First-principles data

crystal  system  theory  remark  activation barrier relative to the adsorbed reactant [eV]
the reaction CoO(iPr-amd)* → Co(iPr-amd)* + O* on Co(0001)  iPr-amd: N,N'-diisopropylacetamidinate  rev-vdW-DF2  this method missed its lab check; the saddle has no imaginary mode on a rigid slab; the barrier may be far too high, as the path may not begin at the reactant's lowest pose  0.90